crystal & space group & case & functional & result \\
\hline
Sc2Pt4Cu2B & I4/mmm & - & r2SCAN & density of states within about 0.2 eV of the Fermi energy 0.499 states/eV per atom \\
La$_{4}$CS$_{2}$ & Cmmm & - & PBEsol & density of states within about 0.2 eV of the Fermi energy 0.657 states/eV per atom; Hill shear modulus 33.86 GPa; polycrystalline Young's modulus (Hill) 86.38 GPa; ν (Hill average) 0.276; longitudinal acoustic velocity (polycrystalline average) 4.418 km s⁻¹; transverse sound velocity v$_{t}$ of the polycrystalline aggregate 2.458 km s⁻¹ \\
Ba$_{2}$GaSn & Amm2 & - & HSE06 & density of states within about 0.2 eV of the Fermi energy 0.583 states/eV per atom; average band velocity magnitude at E$_{F}$ 2.553 10⁵ m/s \\
Ta$_{2}$SiP & P4mm & same cell size and shape as W$_{2}$SiP & r²SCAN-L & density of states within about 0.2 eV of the Fermi energy 0.447 states/eV per atom; average band velocity magnitude at E$_{F}$ 4.424 10⁵ m/s \\
Ti$_{2}$Ru$_{4}$IrAl$_{3}$ & P4mm & - & r²SCAN+rVV10 & density of states within about 0.2 eV of the Fermi energy 0.436 states/eV per atom \\
TiNbFe & Imma & - & r2SCAN & density of states within about 0.2 eV of the Fermi energy 0.866 states/eV per atom \\
Ta$_{3}$NbN$_{2}$ & P3m1 & - & WC & density of states within about 0.2 eV of the Fermi energy 0.385 states/eV per atom \\
Au$_{3}$In & Pmm2 & same cell size and shape as Au$_{3}$Ag & r2SCAN & density of states within about 0.2 eV of the Fermi energy 0.319 states/eV per atom; average band velocity magnitude at E$_{F}$ 10.06 10⁵ m/s; intraband plasma frequency ω$_{p}$ (isotropic average) 7.886 eV; ρ$_{0λ}$ averaged over transport directions 9.438 10⁻¹⁶ Ω m² \\
VNi2Ga & P4/mmm & - & r2SCAN & density of states within about 0.2 eV of the Fermi energy 0.917 states/eV per atom; average band velocity magnitude at E$_{F}$ 3.203 10⁵ m/s; intraband plasma frequency ω$_{p}$ (isotropic average) 5.525 eV; ħω_p,ab 5.427 eV; c-axis Drude plasma frequency 5.715 eV; ρ$_{0λ}$ averaged over transport directions 6.916 10⁻¹⁶ Ω m² \\
Mo2Ru4AgAl & R-3m & -3.6% uniaxial strain along [0001], other dimensions held & PBEsol & density of states within about 0.2 eV of the Fermi energy 0.341 states/eV per atom; strain energy 26.57 meV atom⁻¹; longitudinal stress in uniaxial tension (+) or compression (−) -17.63 GPa \\
WRuAl2 & P4/mmm & - & r2SCAN & density of states within about 0.2 eV of the Fermi energy 0.633 states/eV per atom; average band velocity magnitude at E$_{F}$ 5.119 10⁵ m/s; intraband plasma frequency ω$_{p}$ (isotropic average) 6.163 eV; ħω_p,ab 7.009 eV; c-axis Drude plasma frequency 3.964 eV; ρ$_{0λ}$ averaged over transport directions 7.962 10⁻¹⁶ Ω m² \\
NiIn2 & I4/mcm & on the lattice of IrIn2 & r2SCAN & density of states within about 0.2 eV of the Fermi energy 0.503 states/eV per atom \\
Y4CS3 & I4/mmm & - & LDA & density of states within about 0.2 eV of the Fermi energy 0.311 states/eV per atom \\
Ta2Co2Ir3Rh & Fmmm & - & r2SCAN & density of states within about 0.2 eV of the Fermi energy 0.460 states/eV per atom \\
Ru$_{3}$Sn$_{2}$Si & Cmmm & - & HSE06 & density of states within about 0.2 eV of the Fermi energy 0.169 states/eV per atom; Hill shear modulus 63.18 GPa; polycrystalline Young's modulus (Hill) 173.0 GPa; ν (Hill average) 0.369; longitudinal acoustic velocity (polycrystalline average) 5.389 km s⁻¹; transverse sound velocity v$_{t}$ of the polycrystalline aggregate 2.453 km s⁻¹ \\
Y$_{2}$Cu$_{2}$Zn & Immm & same cell size and shape as Y$_{2}$Pt$_{2}$Zn & TPSS & density of states within about 0.2 eV of the Fermi energy 0.829 states/eV per atom \\